## HfRu2Ge (Fm-3m), (110) surface, 4.4 Å film
DFT-r2SCAN results
E_surf: 2.1 J m-2

## LiCaGaF6 (P312), (11-20) surface, 7.6 Å film
DFT-HSE06 results
E_surf: 0.6 J m-2